Computed values

Pb4HfZrSn2O12 [Amm2]
functional: DFT-PBEsol
remark: doubtful: it includes the strain energy of another functional's geometry
energy of mixing ΔE_mix (reference states: Pb2ZrSnO6 and Pb2HfSnO6, both in space group Pmm2): 0.071 meV/atom